## the gas-phase ion-pair formation e⁻ + PF2Br → PF2⁺ + Br⁻ + e⁻
r2SCAN-D4//ωB97X-D3(BJ) results
remark: not checked against measurements
thermochemical threshold energy at 0 K: 8.72 eV

## non-crystalline In–Ga–Zn oxide with [In]:[Ga]:[Zn] = 10:1:1, 12 O atoms (those within 4 Å of the defect) at an O vacancy (charge +2; the missing O was bonded to 3 In and 1 Zn; nearest metals Zn at 2.1 Å, In at 2.2 Å, In at 2.3 Å, In at 2.3 Å and Ga at 3.4 Å)
r2SCAN results
remark: not checked against measurements; a learned potential made the glass; without the cell's charged background, about 0.2 eV higher per unit of positive charge
mean initial-state O 1s binding-energy shift (relative to the same atoms without the defect): 0.20 eV

## CH₂CHCH* → CHCHCH* + H* step on the Si-terminated PtSi(011) slab (axes b < a < c)
rev-vdW-DF2 results
remark: the barrier may be too low, as DFT didn't follow the whole path
C-H distance in the transition state (breaking bond): 1.92 Å
magnitude of the transition state's imaginary frequency (rigid slab): 370 cm-1
net Bader charge on the adsorbate in the transition state: -1.48 e
zero-point correction to the forward barrier: -0.17 eV

## elementary step CHNH* + * → HCN* + H* on Mo(110)
harmonic transition-state theory on RPBE//rev-vdW-DF2 results
log10 of the forward rate constant in s⁻¹ (200 °C): 3.6
log10 of the forward rate constant in s⁻¹ (300 °C): 5.3
log10 of the forward rate constant in s⁻¹ (400 °C): 6.5
log10 of the backward rate constant in s⁻¹ (300 °C, per site at unit coverages): -1.5

## C11b MoSi₂(110)/F/C11b MoSi₂(110) junction with 2.8 F atoms/nm², lower layer first, close-packed rows parallel
RPBE results
remark: the same calculation in r2SCAN missed its lab check; an idealized interface; the parted faces rebuild
work of separation (at the weakest cut): 2.51 J/m²

## the gas-phase reaction Ir(EtCp)(cod) + HF → IrF(cod) + EtCpH, cod: 1,5-cyclooctadiene
transition-state theory on PBE0-D3(BJ) results
remark: not checked against measurements; the saddle lies below the separated products; the barrier from the reactants' complex may be much higher
log10 of the rate per molecule in s⁻¹ under 100 Pa of the co-reactant (200 °C): -10.5
log10 of the rate per molecule in s⁻¹ under 100 Pa of the co-reactant (300 °C): -7.0
log10 of the rate per molecule in s⁻¹ under 100 Pa of the co-reactant (400 °C): -5.0

## a-InGaZnO₄ (cooling rate 270 K/ps), O atom (bonded to 2 In and 1 Ga; to 2 In, 1 Ga and 1 Zn without the defect; 3.06 Å from the defect) at an O vacancy (charge +2; the missing O was bonded to 1 In, 1 Ga and 1 Zn; nearest metals In at 2.6 Å, Zn at 2.7 Å, Zn at 2.8 Å, Ga at 2.9 Å and In at 3.1 Å)
r2SCAN results
remark: such values missed their lab check; a learned potential made the glass; includes a lasting rearrangement of the glass
quadrupole coupling C_Q of ¹⁷O: 4.83 MHz
field-gradient asymmetry η: 0.12

## the reaction Rh(C2H4)2(Cp)* + H* → Rh(C2H4)2* + CpH* on Al/Rh-terminated RhAl(110)
harmonic transition-state theory on rev-vdW-DF2 results
remark: this method missed its lab check on barriers; the path may rise further; only an estimate, as no saddle converged
log10 of the forward rate constant in s⁻¹ (200 °C, per site at unit coverages): 0.2
log10 of the forward rate constant in s⁻¹ (300 °C, per site at unit coverages): 2.4
log10 of the forward rate constant in s⁻¹ (400 °C, per site at unit coverages): 3.9
log10 of the backward rate constant in s⁻¹ (300 °C, per site at unit coverages): -9.9

## a-SiO₂ with an OH site density of 4.1 sites/nm², reaction O-H* + AlCl3 → O-AlCl2* + HCl, 1.45 nm² supercell, gas pressure 10 Pa
transition-state theory on rev-vdW-DF2//r2SCAN+rVV10 results
remark: this method missed its lab check on sticking probabilities; one patch of a glass that a learned potential made; the adsorbed and transition states count from slightly different forms of the surface; the slab has a lower form
log10 of the net rate per site in s⁻¹, ignoring competing reactions (150 °C): 4.2
log10 of the net rate per site in s⁻¹, ignoring competing reactions (250 °C): 4.3
log10 of the net rate per site in s⁻¹, ignoring competing reactions (350 °C): 4.3
log10 of the net rate per site in s⁻¹, ignoring competing reactions (450 °C): 4.2

## gaseous Ru(C2H4)(CO)4⁺, doublet, cation of: tetracarbonyl(ethylene)ruthenium
ωB97X-D3(BJ) results
zero-point energy: 2.438 eV

## the aqueous cleavage of the Si-H bond of Si-H on the dimer of a nine-atom cage cut from Si(100) and capped with H (a cluster model of silicon) by F⁻, 3 further explicit waters, etchant at 1 mol/L, associative path
PBE0-D3(BJ)/SMD//B3LYP-D4 results
remark: this method missed its lab check
Gibbs energy of the reactant complex relative to the separated reactants (25 °C): 31.3 kJ/mol
Gibbs energy of the first transition state relative to the separated reactants (Si-O forms and 2 H transfers, 25 °C): 100.0 kJ/mol
Gibbs energy of the first intermediate relative to the separated reactants (adduct, 25 °C): 95.9 kJ/mol
Gibbs energy of the second transition state relative to the separated reactants (Si-F forms, Si-O breaks and 3 H transfers, 25 °C): 146.2 kJ/mol
Gibbs energy of the second intermediate relative to the separated reactants (adduct, 25 °C): 54.1 kJ/mol
Gibbs energy of the third transition state relative to the separated reactants (Si-H breaks and H transfer, 25 °C): 129.8 kJ/mol

## alpha-GaN, vacancy-B pair (V_Ga–B_Ga), charge 0, spin 3/2, about C1 symmetry, nucleus: N with 1 B at 1.60 Å and 2 Ga at 1.99 to 2.00 Å, with the most spin
HSE06 results
principal ¹⁴N hyperfine value (smallest in size): -0.80 MHz
principal ¹⁴N hyperfine value (middle in size): -1.17 MHz
principal ¹⁴N hyperfine value (largest in size): 37.9 MHz
core-polarization part of the isotropic ¹⁴N hyperfine coupling: -13.3 MHz